Computed values

Q: What does r2SCAN give for magnesium aluminate [R3m]?
A: The shear modulus is 109 GPa, the Young's modulus is 277 GPa, the Poisson ratio is 0.27, the density is 3.58 g/cm³, the hydrostatic bulk modulus is 200 GPa and the universal anisotropy index is 0.94.
Measurements on MgAl2O4 (Fd-3m) find a density of 3.6 g/cm³ and a bulk modulus of 194 GPa (300 K). Measurements on MgAl2O4 (cubic, Fd-3m) find a shear modulus of 107 GPa (polycrystal, 293 K). Measurements on MgAl2O4 (spinel, Fd-3m) find a Young's modulus of 237.9 GPa (ceramic, about 5% porosity) and a Poisson's ratio of 0.26 (ceramic, Raytran spinel).